First-principles data

melt-quenched amorphous ZrO2, Cr(Zr) center; HSE06 (remark: this method failed its lab check; a learned potential made the glass; the carrier often lies away from the defect); standard deviation of the (+2/0) charge transition level above the VBM across sites: 0.22 eV
Au2AlBi (R-3m, No. 166); r2SCAN; electric field gradient (EFG) V_zz at gold nuclei: 4.25 ×10²¹ V/m²; η of the EFG at Au: 0.00; Au quadrupolar coupling constant C_Q (absolute value): 56.2 MHz; maximum gold nuclear quadrupole resonance (NQR) frequency: 28.1 MHz
Cu2ZnSiSe2S2 (C2, No. 5); GW (G0W0@r2SCAN); calculated minimum direct energy gap: 2.12 eV; calculated E_g^SOC: 2.10 eV; calculated minimum direct band gap with spin-orbit coupling: 2.10 eV
BaCo2P2 (I4/mmm, No. 139); r2SCAN + spin-orbit coupling; m_L(Co) with spins along the c direction: 0.007 μB; orbital moment μ_L of Co for spins parallel to the a axis: 0.009 μB
Tm3Ir4Ge13 (Pm-3n); r2SCAN; electric field gradient (EFG) V_zz at iridium nuclei: 4.36 ×10²¹ V/m²; η of the EFG at Ir: 0.00; Ir quadrupolar coupling constant C_Q (absolute value): 85.9 MHz; maximum iridium nuclear quadrupole resonance (NQR) frequency: 43.0 MHz
melilite-type Ba2MgGe2O7, hole carriers; r2SCAN + spin-orbit coupling (remark: The holes are so heavy that they may hop rather than move in bands, which the calculation assumes); maximum PF/τ at 600 K: 8.6 ×10¹⁰ W/(m K² s); maximum PF/τ at 900 K: 8.5 ×10¹⁰ W/(m K² s)
LiGaO2 (100) with a W (110) overlayer; r2SCAN+rVV10 with HSE06 band edges; n-type Schottky barrier height: 1.14 eV
1T-TaSe2/1L ZrS2 contact; r2SCAN+rVV10; vacuum level change (sheet-covered minus bare surface): 0.314 eV
SnBS3 (P21/c, No. 14); r2SCAN + spin-orbit coupling; intrinsic Seebeck coefficient at 900 K with DOS scattering: -1039 uV/K
LaPtAu (Imm2, No. 44); r2SCAN; electric field gradient (EFG) V_zz at platinum nuclei: -26.5 ×10²¹ V/m²; η of the EFG at Pt: 0.86; electric field gradient (EFG) V_zz at gold nuclei: 27.7 ×10²¹ V/m²; η of the EFG at Au: 0.88; Au quadrupolar coupling constant C_Q (absolute value): 366 MHz; maximum gold nuclear quadrupole resonance (NQR) frequency: 205 MHz
open-framework Si (Si24) (Cmcm), Sb on Si's site, site 8f at 0 0.24 0.05; r2SCAN with HSE06 band edges (remark: further charges may be stable); (+/0) thermodynamic transition level above the valence band edge: 1.00 eV; (+/0) thermodynamic transition level below the conduction band edge: 0.03 eV; vs experimental value: Si (Fd-3m): defect level above the valence band 1.07 eV (for Sb, donor), defect level below the conduction band 39 meV, or 0.039 eV (for Sb, donor, Si site)
Ba2Ag2AsP (P-6m2); r2SCAN + spin-orbit coupling (remark: The undoped crystal's own electrons and holes change the coefficient by 10 μV/K or more up to 10¹⁸ per cm³ at 600 K and up to 10¹⁹ at 900 K, and the second set's often at heavier doping and lower temperature too. Those values hang on the gap, and on giving electrons and holes the same relaxation time. r2SCAN usually makes a gap too narrow. HSE06 gives these bands a gap of 0.74 eV); Seebeck tensor component S_cc at 300 K without doping: 10 uV/K; Seebeck tensor component S_cc at 600 K without doping: -1 uV/K; Seebeck tensor component S_cc at 900 K without doping: -11 uV/K
HgCdS2 (Pna21, No. 33); r2SCAN+rVV10; Hg a-axis RMS displacement at 298 K: 0.183 angstrom; b-axis RMS displacement of Hg at 298 K: 0.184 angstrom; Hg c-axis RMS displacement at 298 K: 0.189 angstrom; Cd a-axis RMS displacement at 298 K: 0.147 angstrom; b-axis RMS displacement of Cd at 298 K: 0.146 angstrom; Cd c-axis RMS displacement at 298 K: 0.151 angstrom
rhombohedral AgTaO3 (R3c, No. 161), at 300 K; r2SCAN; a-axis phonon thermal conductivity κ_ph: 4.1 W/m·K; κ_L,b: 4.1 W/m·K; κ_L along c: 4.3 W/m·K
1:2 ordered perovskite Ba3MgTa2O9, Mg(Ba) center, site 1a at 0 0 0, in the growth that favours it most; r2SCAN with HSE06 band edges; E_form at the VBM (q = +1): 1.14 eV
SrCo3Ge2 (P63/mmc, No. 194); r2SCAN + spin-orbit coupling; MAE per unit volume: -0.81 MJ/m³; magnetic anisotropy ΔE: -0.17 meV per magnetic atom